amorphous indium-zinc oxide (1:1 In:Zn), O atom (bonded to 2 In and 2 Zn; 2.69 Å from the defect) at an O vacancy holding one H (charge -1; as H on metal; the missing O was bonded to 4 In; nearest metals In at 1.9 Å, In at 2.1 Å, In at 2.3 Å, In at 2.6 Å and Zn at 3.1 Å) by LAK on r2SCAN geometries (remark: such values missed their lab check; a learned potential made the glass; it may ionize in a larger cell; metals trap two of the electrons, and in HSE06 such forms are almost never as stable as charge +1) => quadrupole coupling C_Q of ¹⁷O -3.06 MHz
bimolecular gas-phase abstraction step SiH₃ + AlCl₃ → SiH₃Cl + AlCl₂ by ωB97X-D3(BJ) => Hirshfeld charge on the Al in the first product 0.41 e, Si-Cl distance (new bond in the second product) 2.05 Å, Si-Cl Mayer bond order (new bond in the second product) 1.13, Hirshfeld charge on the Si in the second product 0.34 e